Calculated properties

ReWB (space group Ima2) | DFT-r2SCAN | magnetic moment 0.00 μB per atom
Cu₂OF₂ (space group Ibam) | DFT-r2SCAN | magnetic moment 0.00 μB per atom
ThAu2P2 (space group P-3m1) | DFT-r2SCAN | magnetic moment 0.00 μB per atom
SrSbO₂Br (space group Cmcm) | DFT-HSE06 | magnetic moment 0.00 μB per atom
CrSe (chromium monoselenide) (space group P4/nmm) | r2SCAN+rVV10 | magnetic moment 0.00 μB per atom
YBi (yttrium monobismuthide) (space group P6₃/mmc) | DFT-r2SCAN | magnetic moment 0.00 μB per atom
MgBi₂Se₄ (space group I-4m2) | r2SCAN+rVV10 | magnetic moment 0.00 μB per atom
WNbLiO₆ (space group R3) | DFT-HSE06 | magnetic moment 0.00 μB per atom
CaZr2I4Cl2 (space group P-3m1) | r2SCAN+rVV10 | magnetic moment 0.00 μB per atom
Co₂MoNb₂Ta (space group Fmm2) | DFT-r2SCAN | magnetic moment 0.00 μB per atom
KHClF (space group Ima2) | DFT-r2SCAN | magnetic moment 0.00 μB per atom
NaYO₂ (sodium yttrium oxide) (space group R-3m) | DFT-r2SCAN | magnetic moment 0.00 μB per atom